Simulation summary

Q: What does ωB97M-V//r2SCAN+rVV10 give for the reaction O-[C3H9Si]* + InCp → O-In* + [C3H9Si]C5H5 (InCp = (cyclopentadienyl)indium) at a full inhibitor layer of (dimethylamino)trimethylsilane (bound by SiMe3(NMe2) + H* → SiC3H9* + C2H7N; 2.5 per nm²) on amorphous HfO2 with 6.7 OH per nm² (1.19 nm² cell) (remark: not checked against measurements; a higher saddle may lie on the way; from a constrained structure, not a true saddle; one patch of a glass that a learned potential made)?
A: The ΔE‡ relative to the separated reactants is 1.93 eV and the transition-state energy relative to the adsorbed state is 2.70 eV.

Q: What does optB88-vdW//r2SCAN+rVV10 give for the reaction C6H5S* + H2 → PhSH + H* at a full inhibitor layer of benzenethiol (bound by PhSH → C6H5S* + ½ H2; 5.4 per nm²) on clean (111) surface of copper (slab cell with a surface area of 1.48 nm²) (remark: r2SCAN+rVV10 missed its lab check on layers' densities and losses; a higher saddle may lie on the way)?
A: The ΔE‡ relative to the separated reactants is 1.05 eV and the max ΔE‡ from a minimum on the path is 0.67 eV.